SiO₂(101) (α-cristobalite, single SiOH: 4.9 nm⁻²), O atom (bonded to C and Hf; one of 4 alike) of intact adsorbed Hf(OEt)4, coverage 0.61 per nm²
functional: PBEsol ΔSCF on r2SCAN+rVV10 geometries
remark: not checked against measurements; at best metastable, as a reacted form is lower
core-level O 1s binding-energy shift (relative to O bonded to C and Hf in gaseous Hf(OEt)4): 0.00 eV

Si₂H₆ on Ni-terminated δ-Ni₂Si(100), indexed with b < a < c
functional: RPBE//rev-vdW-DF2
remark: the same calculation in rev-vdW-DF2 missed its lab check
adsorption energy (negative if bound): -2.06 eV
formation energy (against SiH4(g) and H2(g)): -1.94 eV

amorphous InGaZnO4 (cooled at 270 K/ps), In atom (bonded to 4 O at 2.03 to 2.12 Å), defect-free, quenched sample 7
functional: HSE06 on r2SCAN geometries
remark: such values missed their lab check, which had only other elements; a learned potential made the glass
quadrupole coupling C_Q of ¹¹⁵In: 200 MHz

amorphous Ga2O3, Ga atom (with a share of the trapped electrons; neighbours O at 1.84, 1.89 and 1.93 Å; nearest metal Ga at 2.49 Å; 1.61 Å from the defect) at an O vacancy (charge 0; the missing O was bonded to 3 Ga; nearest metals Ga at 1.6 Å, Ga at 1.6 Å, Ga at 3.0 Å, Ga at 3.1 Å and Ga at 3.8 Å)
functional: LAK ΔSCF on r2SCAN geometries
remark: not checked against measurements; a learned potential made the glass
core-level Ga 2p binding-energy shift (relative to its element's mean in the defect-free film): -0.43 eV

bare Ru(0001), intact adsorbed H2S, coverage 0.99 per nm²
functional: r2SCAN on r2SCAN+rVV10 geometries
remark: at best metastable, as a reacted form is lower
work function with the adsorbate: 4.32 eV

the gas-phase dissociative ionization e⁻ + AlH2(NHMe) → AlH(NHMe)⁺ + H + 2 e⁻
functional: CCSD(T)//ωB97X-D3(BJ)
remark: not checked against measurements
thermochemical threshold energy at 0 K: 10.40 eV

bare, unpassivated (110) RuAl, surface Al atom (bonded to 6 Ru and 2 Al, and to O of the adsorbate; 0.1 Å above the adsorbate-free surface's top heavy atom) beside intact adsorbed acetic acid, coverage 1.00 per nm²
functional: PBEsol ΔSCF on r2SCAN+rVV10 geometries
remark: its lab check passed, but had no case like this; its calibration, in a metal, may not carry over
core-level Al 2p3/2 binding energy (from the Fermi level, calibrated to one measured line): 72.33 eV

MgIn3 in Pm-3m, averaged over orientations, single crystal with fully diffuse surfaces
functional: PBEsol + a Boltzmann size-effect model
remark: not checked against measurements; its bulk resistivity comes from a calculation that missed its lab check
thin-film resistivity at 295 K (5 nm thick): 16.0 μΩ cm
thin-film resistivity at 295 K (10 nm thick): 11.9 μΩ cm
thin-film resistivity at 295 K (20 nm thick): 9.58 μΩ cm
thin-film resistivity at 295 K (50 nm thick): 8.21 μΩ cm

Hf(NMe2)4 adsorbed on β-Si3N4(0001) with 6.0 F and 6.0 NH per nm², coverage 0.67 per nm², intact
functional: HSE06-D3//r2SCAN+rVV10
remark: not checked against measurements
adsorption energy (negative if bound): -0.74 eV

a-HfO₂ with a surface OH coverage of 6.7 per nm², reaction HfCl4 → HfCl3* + Cl* at a full inhibitor layer of trimethoxy(propyl)silane (bound by Si(nPr)(OMe)3 + H* → SiC5H13O2* + CH4O; 2.5 per nm²), less one molecule per cell,, 1.19 nm² cell, gas at 10 Pa
functional: transition-state theory on r2SCAN+rVV10
remark: not checked against measurements; from a constrained structure, not a true saddle; one patch of a glass that a learned potential made; with estimated vibrations
log10 of the prefactor of the reaction from the adsorbed state in s⁻¹ (250 °C): 12.6
log10 of the rate constant of the reaction from the adsorbed state in s⁻¹ (250 °C): 4.7

clean (110)-oriented molybdenum surface, one impact of a neutral 15 eV Ar atom, incident along the normal, aimed at a point 0.1 Å from the highest Mo atom, on a line that passes 0.10 Å from Mo at the top and 1.47 Å from Mo 2.1 Å below the top, slab at 0 K, at the moment of the greatest force on the projectile
functional: r2SCAN
remark: not checked against measurements; one trajectory, not a mean
potential energy (relative to the slab at rest and the projectile far away): 11.45 eV

wurtzite GaN in P6₃mc, Cu_Ga, charge +1, spin 3/2, about C3v symmetry, nucleus: Ga with 4 N at 1.94 to 1.95 Å, 5.51 Å from the atom with the most spin, mean of 3 alike
functional: r2SCAN on HSE06 geometries
quadrupole coupling eQVzz/h of ⁶⁹Ga: -1.38 MHz
net spin on the atom (in its Voronoi cell): -0.001 electrons

KNbO₃ with the perovskite structure, (001) film at +3% biaxial strain, space group Amm2
functional: r2SCAN+rVV10
remark: not checked against measurements
effective coordination number of Nb: 4.7
largest displacement of Nb from its ideal site: 0.26 Å
largest displacement of O from its ideal site: 0.05 Å

6-atom Au cluster on the Cu(100) surface, lowest form found, unreacted with the surface
functional: RPBE
remark: the same calculation in r2SCAN+rVV10 missed its lab check; a larger cell may hold a lower, longer shape
binding energy per atom against isolated adatoms (positive if bound): 0.02 eV
energy to detach one atom as an isolated adatom: -0.11 eV
energy per atom relative to the bulk metal: -0.23 eV
binding energy per atom against free atoms (positive if bound): 2.68 eV
energy to split into adsorbed clusters of 4 and 2 atoms: -0.06 eV
energy to split into adsorbed clusters of 3 and 3 atoms: -0.22 eV

W (110), bare, reaction MoOCl4 → MoOCl3* + Cl* at a full inhibitor layer of acetic acid (bound by AcOH → C2H3O2* + ½ H2; 7.4 per nm²), less one molecule per cell,, 1.48 nm² cell
functional: optB88-vdW//r2SCAN+rVV10
remark: not checked against measurements; the inhibitors move aside, over an unknown barrier; the top may be a constrained point on the way into the layer
transition-state energy (relative to the separated reactants): -0.72 eV

In adatom on freestanding 1H-MoS₂ (monolayer) with one Mo atom substituted by Re, at the transition state for passing through
functional: r2SCAN+rVV10
shortest In-Mo distance: 3.12 Å
deformation energy of the sheet: 7.44 eV